Calculated properties

GGA-PBEsol predicts that δ′-LiAl3 (space group Pm-3m, cubic) has an electron-phonon coupling strength λ of 0.374 and a mean free path le of conduction electrons at room temperature of 17.77 nm.